First-principles data

Formula	Space group	System	Method	μ_loc (topmost Mn atoms) [Bohr magnetons]
Y2Mn2Si2C	C2/m	(001) slab, outermost layer Si, subsurface Y	r²SCAN	2.39